Calculated properties

orthorhombic tridymite (SiO2) (space group C222_1, no. 20) by r2SCAN+rVV10 → calculated band gap E_g 6.0 eV; vs measured: SiO2 (phase not stated): band gap = 9.0 eV (indirect)
TiAl2 (space group Cmcm) by DFT (LDA) → DOS within ~0.2 eV of E_F 0.718 states/eV per atom
half-Heusler GdPtSb by DFT-PBEsol → cell volume per atom 24 Å³/atom
orthorhombic YSc3InN5 (space group Cmcm, no. 63) by DFT (LDA) → calculated band gap E_g 0.3 eV
MgCdZn2Te4 (space group P3m1) by AM05 (remark: doubtful: it includes the strain energy of another functional's geometry) → heat of formation -0.5 eV/atom
orthorhombic ordered Al0.5Ga0.5BN2 (space group Amm2, no. 38), -2% uniaxial deformation along [001] by DFT-PBEsol → maximum first-shell bond length around aluminum 1.843 Å, mean strain normal to the load axis 0.621 %
cubic Gd3Ni6Ga2 (space group Im-3m, no. 229) by PBE+U → max. atomic spin moment m_s 6.960 Bohr magnetons
monoclinic PbMg5S3Se3 (space group Cm, no. 8), under 8 GPa pressure by DFT-r2SCAN → cell volume per atom 22 Å³/atom